Calculated properties

In experiments on BaSe (cubic, Fm-3m), the electron affinity is 0.95 eV (298 K). The (001) surface of rock-salt BaSe in Fm-3m (13.1 Å film) was studied in WC, where its electron affinity equals 2.42 eV.

A (11-20) slab of ordered In$_{0.5}$Ga$_{0.5}$P in P3m1 (4.0-Å-thick slab) was studied in HSE06@PBE, where its ionization potential equals 6.14 eV.

Within revPBE+D3(BJ), a (110) film of zinc telluride (approximately 9 Å thick, with Se on the outermost Te sites) is found to have an ionization potential of 5.36 eV.

The (11-20) surface of Mg2ZnO3 in P-3m1 (4.5 Å film) was studied in HSE06, where its calculated band gap equals 1.92 eV.

Within r2SCAN, N substituting for C in TiMoC2 in R-3m (1 in 14) is found to have a substitution energy of -1.34 eV.

A (0001) film of silver (approximately 14 Å thick, with Rh on the outermost Ag sites) was studied in PBE, where its density of states within about 0.2 eV of the Fermi level equals 1.027 states/eV per atom and its spin polarisation near the Fermi level equals -47.79 %.

S substituting for N in willemite-II Si3N4 in I-43d (1 in 16) was studied in PBE (remark: doubtful), where its substitution energy equals 4.86 eV.

Within PBEsol, the point defect Al$_\text{Ge}$ (site 6 of 7) in Ge$_7$C in Cm (doped with 14.3% aluminum) (remark: doubtful) is found to have a density of states within about 0.4 eV of the Fermi level of 0.137 states/eV per atom.

Within PBEsol, a (010) slab of Ca$_2$Si$_2$As$_3$Br$_3$ in Cm (6.2-Å-thick slab) is found to have an ionization potential of 5.33 eV.

hexagonal dichromium nitride was studied in LDA, where its density of states within about 0.4 eV of the Fermi level equals 1.028 states/eV per atom.

Within PBEsol, SrCu2Sb2 in P4/nmm is found to have a density of states within about 0.4 eV of the Fermi level of 0.292 states/eV per atom.

Within r2SCAN, O substituting for P (site 1 of 4) in Cu4SnP10 in R3m (1 in 20) is found to have a lattice constant a of 7.216 Å, a lattice constant c of 17.58 Å, a mean distance from the doped site to its 4 nearest neighbours of 2.375 Å and a change in volume per atom of -2.013 %.